Q: What does PBEsol on HSE06 geometries give for a Ti dopant on a Si site (Ti(Si)) in beta-Si3N4 (charge -1, spin 1/2, about Cs symmetry, nucleus: N with 2 Si at 1.67 to 1.68 Å and 1 Ti at 1.93 Å, 1.93 Å from the atom with the most spin, mean of 2 alike)?
A: The isotropic part of the nitrogen-14 hyperfine tensor is -3.36 MHz, the dipolar hyperfine coupling T of ¹⁴N (A∥ = A_iso + 2T) is -0.71 MHz, the ¹⁴N nuclear quadrupole coupling constant is 1.07 MHz and the spin-up minus spin-down electron count in the atom's Voronoi cell is 0.022 electrons.